Computed values

When trigonal Cd₂MnO₄Zn [P3m1] is calculated with PET-OMat-S (machine-learned potential), the compression modulus is 100 GPa.

We ran vdW-DF-C09 on trigonal BInN₂ [P3m1] (remark: without LO-TO splitting) and found that its highest phonon wavenumber at q = 0 (without LO–TO splitting) is 1127 1/cm.

When TiTaCo2 [P4/mmm] is calculated with DFT-PBE (remark: without LO-TO splitting), the highest phonon wavenumber at q = 0 (without LO–TO splitting) is 271 1/cm.

We ran vdW-DF-cx on trigonal PbSSe₂Sn₂ [P3m1] and found that its compression modulus is 56 GPa.

We ran GFN1-xTB (tight binding) on PbSi7C8 [Pm] and found that its reciprocal of the direction-averaged inverse hole effective mass is 1.749 mₑ.

When tetragonal Hf₂LaNaO₆ [I-42m] is calculated with DFT-PBE, the E_form is -3.3 eV/atom.

When maricite MnNaO₄P ((100)-plane biaxial strain: -0.5%) is calculated with DFT-PBEsol (remark: not the ground state; doubtful), the reciprocal of the direction-averaged inverse hole effective mass is 4.701 mₑ.

We ran PBE+D3(BJ) on trigonal Ga₄SSeTe₂ [P3m1] (under biaxial strain of +2.4% in the (0001) plane, other dimensions fixed) and found that its strain energy per atom is 9.238 meV atom⁻¹ and its average in-plane stress (tensile positive) is 2.223 GPa.

When rhombohedral C₅Hf₂WZr₂ [R-3m] ((0001)-plane biaxial strain: +1%) is calculated with PET-OMAD-S (machine-learned potential), the strain energy per atom is 3.570 meV atom⁻¹ and the average in-plane stress (tensile positive) is 4.723 GPa.

When tetragonal AlAuIn₂Sb₄ [P-4m2] is calculated with MACE-MPA-0 (machine-learned potential), the volume per atom is 33 Å3/atom.

We ran DFT (LDA) on tetragonal AsGa₃Sb₂ [I-4m2] ((001)-plane biaxial strain: -3%) (remark: doubtful: the gap is so narrow that the bands may be crossed or inverted) and found that its calculated min. direct gap is 0.028 eV.

We ran DFT-PBEsol on cubic CuNiPdSn [F-43m] (under 5 GPa) and found that its volume per atom is 14 Å3/atom.